Calculated properties

Task: estimate the DFT (r2SCAN) result for Sr2Al4Te5Se3 in No. 1 (remark: doubtful).
Answer: electron effective mass 0.35 m_e